Simulation summary

TaNiP$_{2}$ in No. 62 was studied in r²SCAN, where its Im ε$_{inter}$ at ħω = 3 eV equals 14 and its Im ε$_{inter}$ at ħω = 5 eV equals 14.

CaCr$_{2}$As$_{2}$ in No. 139 was studied in r²SCAN, where its Im ε$_{inter}$ at ħω = 3 eV equals 11 and its Im ε$_{inter}$ at ħω = 5 eV equals 11.

Within r²SCAN, Sr$_{2}$Pd$_{4}$In$_{3}$ in No. 64 is found to have an Im ε$_{inter}$ at ħω = 0.5 eV of 108, an Im ε$_{inter}$ at ħω = 0.75 eV of 64, an Im ε$_{inter}$ at ħω = 1 eV of 37, an Im ε$_{inter}$ at ħω = 1.25 eV of 24, an Im ε$_{inter}$ at ħω = 1.5 eV of 16 and an Im ε$_{inter}$ at ħω = 2 eV of 11.

Within r²SCAN, HfNb$_{2}$Mo in No. 71 is found to have an Im ε$_{inter}$ at ħω = 3 eV of 19 and an Im ε$_{inter}$ at ħω = 5 eV of 15.

CaNi$_{2}$Cu$_{4}$ in No. 139 was studied in r²SCAN, where its Im ε$_{inter}$ at ħω = 0.5 eV equals 76, its Im ε$_{inter}$ at ħω = 0.75 eV equals 52, its Im ε$_{inter}$ at ħω = 1 eV equals 42, its Im ε$_{inter}$ at ħω = 1.25 eV equals 32, its Im ε$_{inter}$ at ħω = 1.5 eV equals 26 and its Im ε$_{inter}$ at ħω = 2 eV equals 18.

ordered Sr$_{0.5}$Ca$_{0.5}$Pd$_{2}$ in No. 216 was studied in r²SCAN, where its Im ε$_{inter}$ at ħω = 3 eV equals 10 and its Im ε$_{inter}$ at ħω = 5 eV equals 4.7.

SrPd$_{3}$P in No. 8 was studied in r²SCAN, where its Im ε$_{inter}$ at ħω = 0.5 eV equals 45, its Im ε$_{inter}$ at ħω = 0.75 eV equals 28, its Im ε$_{inter}$ at ħω = 1 eV equals 16, its Im ε$_{inter}$ at ħω = 1.25 eV equals 18, its Im ε$_{inter}$ at ħω = 1.5 eV equals 15 and its Im ε$_{inter}$ at ħω = 2 eV equals 16.

Within r²SCAN, Ta$_{2}$RhB$_{2}$ in No. 127 is found to have an Im ε$_{inter}$ at ħω = 0.5 eV of 60, an Im ε$_{inter}$ at ħω = 0.75 eV of 42, an Im ε$_{inter}$ at ħω = 1 eV of 30, an Im ε$_{inter}$ at ħω = 1.25 eV of 21, an Im ε$_{inter}$ at ħω = 1.5 eV of 18 and an Im ε$_{inter}$ at ħω = 2 eV of 21.

Within r²SCAN, YTaN$_{2}$ in No. 194 is found to have an Im ε$_{inter}$ at ħω = 0.5 eV of 0.00, an Im ε$_{inter}$ at ħω = 0.75 eV of 0.66, an Im ε$_{inter}$ at ħω = 1 eV of 2.1, an Im ε$_{inter}$ at ħω = 1.25 eV of 8.3, an Im ε$_{inter}$ at ħω = 1.5 eV of 17 and an Im ε$_{inter}$ at ħω = 2 eV of 19.

Ga2Ni3Tb in P6/mmm, no. 191 was studied in r²SCAN, where its Im ε$_{inter}$ at ħω = 0.5 eV equals 76, its Im ε$_{inter}$ at ħω = 0.75 eV equals 49, its Im ε$_{inter}$ at ħω = 1 eV equals 33, its Im ε$_{inter}$ at ħω = 1.25 eV equals 27, its Im ε$_{inter}$ at ħω = 1.5 eV equals 24 and its Im ε$_{inter}$ at ħω = 2 eV equals 21.

Ta$_{14}$WRu in No. 65 was studied in r²SCAN, where its Im ε$_{inter}$ at ħω = 0.5 eV equals 101, its Im ε$_{inter}$ at ħω = 0.75 eV equals 55, its Im ε$_{inter}$ at ħω = 1 eV equals 26, its Im ε$_{inter}$ at ħω = 1.25 eV equals 18, its Im ε$_{inter}$ at ħω = 1.5 eV equals 18 and its Im ε$_{inter}$ at ħω = 2 eV equals 17.

V$_{2}$FeCo$_{9}$ in No. 123 was studied in r²SCAN, where its Im ε$_{inter}$ at ħω = 3 eV equals 27 and its Im ε$_{inter}$ at ħω = 5 eV equals 5.3.

W$_{4}$BeB$_{3}$ in No. 25 was studied in r²SCAN, where its Im ε$_{inter}$ at ħω = 3 eV equals 14 and its Im ε$_{inter}$ at ħω = 5 eV equals 13.

Ag$_{6}$AuIn in No. 187 was studied in r²SCAN, where its Im ε$_{inter}$ at ħω = 0.5 eV equals 102, its Im ε$_{inter}$ at ħω = 0.75 eV equals 70, its Im ε$_{inter}$ at ħω = 1 eV equals 55, its Im ε$_{inter}$ at ħω = 1.25 eV equals 24, its Im ε$_{inter}$ at ħω = 1.5 eV equals 13 and its Im ε$_{inter}$ at ħω = 2 eV equals 5.3.

Sc5Ir4Pd in P4/mmm was studied in r²SCAN, where its Im ε$_{inter}$ at ħω = 0.5 eV equals 74, its Im ε$_{inter}$ at ħω = 0.75 eV equals 71, its Im ε$_{inter}$ at ħω = 1 eV equals 49, its Im ε$_{inter}$ at ħω = 1.25 eV equals 41, its Im ε$_{inter}$ at ħω = 1.5 eV equals 23 and its Im ε$_{inter}$ at ħω = 2 eV equals 11.

Within r²SCAN, Sr$_{2}$MgPt$_{4}$Ge$_{3}$ in No. 115 is found to have an Im ε$_{inter}$ at ħω = 3 eV of 8.1 and an Im ε$_{inter}$ at ħω = 5 eV of 5.5.